Computed values

| Formula | Symmetry | Case | Theory | Remark | Result |
|---|---|---|---|---|---|
| Fm-3m LiF(100)/P4/nmm SnO(001) interface | - | - | r²SCAN+rVV10 | - | work of separation per unit area 0.226 J/m^2; shortest distance across the interface 3.36 Å; interface dipole -0.207 eV |
| P63/mmc Ti(10-10)/R-3m AgScO2(01-12) interface | - | - | r²SCAN+rVV10 | this method failed a lab check: work of separation | work of separation per unit area 3.35 J/m^2 |
| F-43m ZnS(100)/Fm-3m CaO(100) interface | - | - | r²SCAN+rVV10 | - | work of separation per unit area 0.911 J/m^2; shortest distance across the interface 1.96 Å; interface dipole 2.26 eV |
| P-3m1 MgO2H2(0001)/F-43m CdS(111)A interface | - | - | r²SCAN+rVV10 | - | work of separation per unit area 0.425 J/m^2; shortest distance across the interface 2.25 Å; interface dipole -1.84 eV |
| Fm-3m LiCl(100) on F-43m GaAs(100) | - | - | r²SCAN+rVV10 | - | work of separation per unit area 0.227 J/m^2; shortest distance across the interface 2.91 Å; interface dipole -0.616 eV |
| Fm-3m CaO(100)/Fm-3m HoN(100) interface, fit 2 | - | - | r²SCAN+rVV10 with HSE06 band edges | 4f levels left out | hole barrier from CaO into HoN -2.28 eV; electron barrier from HoN into CaO 2.20 eV |
| Fm-3m KBr(100)/Pnna GeAsSe(001) interface | - | - | r²SCAN+rVV10 with HSE06 band edges | - | hole barrier from KBr into GeAsSe -0.732 eV; electron barrier from GeAsSe into KBr 2.51 eV |
| CsScHf3Zr8N16 | R3m | - | DFT-r2SCAN | - | formation enthalpy -1.72 eV per atom |
| I4/mmm In(101)/Fm-3m CaF2(111) interface | - | - | r²SCAN+rVV10 | - | shortest distance across the interface 2.88 Å; interface dipole 0.409 eV |
| Zr2Ta2GaB6 | P-6m2 | substrate: AlN(0001) | DFT-r2SCAN | - | strain ε at the optimal simple lattice match with AlN(0001) 0.6 %; lattice mismatch strain on AlN(0001) (best symmetry-preserving match) 0.6 %; ε_misfit for the best simple lattice match to AlN(0001) without symmetry breaking 0.6 %; area of the smallest interface cell matching the AlN(0001) substrate to within 2% 8 Å² |
| P3121 GeO2(01-11)/P3121 GaPO4(10-12) interface, fit 3 | - | - | r²SCAN+rVV10 with HSE06 band edges | - | hole barrier from GeO2 into GaPO4 -0.135 eV; electron barrier from GaPO4 into GeO2 -1.42 eV |
| Pm-3m KMgF3(110)/P2/c GdTaO4(001) interface | - | - | r²SCAN+rVV10 with HSE06 band edges | 4f levels left out | hole barrier from KMgF3 into GdTaO4 -2.88 eV; electron barrier from GdTaO4 into KMgF3 1.31 eV |